cubic GaN by DFT (r2SCAN) => large-polaron binding energy for holes 87 meV, electron Fröhlich polaron binding energy 38 meV
Cu2Mg7O9 in P-1 by DFT (r2SCAN) (remark: without LO-TO splitting) => ω_max(Γ) 646 cm-1
tetragonal ZnRuTaO6 in P4_2nm, #102 by r2SCAN and HSE06 => static relative permittivity 34
K2B12H12 in Fm-3, electrons by HSE06 with spin–orbit coupling => thermopower at 300 K for a doping level of 1e+18 cm⁻³ -424 μV K⁻¹, thermopower at 300 K for a doping level of 1e+19 cm⁻³ -232 μV K⁻¹, thermopower at 300 K for a doping level of 1e+20 cm⁻³ -79 μV K⁻¹
chalcopyrite ZnGeAs2, Zn(2p) photoemission peak, reference: zinc, in space group 194 by DFT (r2SCAN) => binding energy EB (E_VBM = 0) 1021.55 eV, core-electron binding energy shift (ΔCEBE) -0.25 eV, ΔBE (initial-state contribution) -0.80 eV, final-state contribution to the core-level shift 0.55 eV
PtSbSe in P213 by PBEsol with spin–orbit coupling => superconducting transition temperature for μ* = 0.10 1.3 K, superconducting transition temperature for μ* = 0.16 0.36 K
trigonal Y2ScN3 in P-3m1, #164 by DFT (r2SCAN) => energy above the ground-state hull 51 meV atom⁻¹, cohesive energy 6.42 eV atom⁻¹, theoretical density 5.41 g cm⁻³
Ho3Cu3Sb4 in I-43d by DFT (r2SCAN) => ω_max 212 cm-1, average phonon wavenumber 125 cm-1, ΘD from the first moment of the phonon DOS 240 K, width of the widest forbidden frequency range between phonon bands 8 cm-1, zero-point energy (ZPE) 23.3 meV atom⁻¹, specific isochoric heat capacity cv at T = 298 K 0.206 kJ/(kg K)
orthorhombic KSr4(BO3)3 in Ama2, #40 by DFT (r2SCAN) => maximum squared thickness-shear coupling factor 0.6 %, largest thin-film piezoelectric coefficient e31,f 0.22 C/m2, energy harvesting figure of merit in the optimum orientation 0.55 GPa
tetragonal SrCuSeF in P4/nmm, #129 by hybrid DFT (HSE06) => ε∞ 4.97, optical refractive index 2.23, double refraction 0.331, sub-bandgap reflectance 0.145, high-frequency polarizability α∞ 9.86 Å³ per formula unit
tetragonal Sr3Ag2Fe2O5Se2 in I4/mmm, #139 by r2SCAN and PBEsol+U => highest polar longitudinal optical phonon frequency 768 cm-1
tetragonal Mg2FeF6 in P4_2/mnm, #136 by r2SCAN+U => first moment of the normalized magnesium partial phonon density of states 344 cm-1, first moment of the normalized iron partial phonon density of states 221 cm-1, first moment of the normalized fluorine partial phonon density of states 302 cm-1
orthorhombic Sb2Se3, n-type carriers by PBEsol on HSE06 bands with spin–orbit coupling (remark: Along at least one direction, the mobility isn't converged) => a-axis drift mobility (300 K) 16 cm² V⁻¹ s⁻¹, μ_drift (∥ b, 300 K) 130 cm² V⁻¹ s⁻¹, 300 K charge-carrier drift mobility parallel to the c-axis 44 cm² V⁻¹ s⁻¹
orthorhombic Ho(TeO3)Cl in Pnma, #62 by DFT (r2SCAN) => rms atomic displacement of holmium per Cartesian direction at 298 K 0.089 Å, rms atomic displacement of tellurium per Cartesian direction at 298 K 0.099 Å, rms atomic displacement of chlorine per Cartesian direction at 298 K 0.151 Å, rms atomic displacement of oxygen per Cartesian direction at 298 K 0.124 Å
Cu2CdGeTeSe3 in Cm, holes by r2SCAN with spin–orbit coupling (remark: The undoped crystal's own electrons and holes change the coefficient by 10 μV/K or more up to 10¹⁸ per cm³ at 300 K, up to 10¹⁹ at 600 K and up to 10²⁰ at 900 K, and the second set's often at heavier doping and lower temperature too. Those values, of which some even have their sign reversed, hang on the gap, and on giving electrons and holes the same relaxation time. r2SCAN usually makes a gap too narrow. HSE06 gives these bands a gap of 0.72 eV) => thermopower at 600 K for a doping level of 1e+18 cm⁻³ -85 μV K⁻¹, thermopower at 600 K for a doping level of 1e+19 cm⁻³ 173 μV K⁻¹, thermopower at 600 K for a doping level of 1e+20 cm⁻³ 220 μV K⁻¹, thermopower at 600 K for a doping level of 1e+21 cm⁻³ 106 μV K⁻¹
β-LiSn in I4_1/amd, #141 by PBEsol with spin–orbit coupling => square root of the mean-square Fermi velocity 0.86 ×10⁶ m/s, logarithmic average phonon frequency ω_log 11 meV, λ-weighted rms phonon frequency √⟨ω²⟩ 16 meV, λ⟨(ħω)²⟩ 110 meV², phonon energy ħω where cumulative λ(ω) reaches λ/2 9.2 meV, phonon cutoff energy 36 meV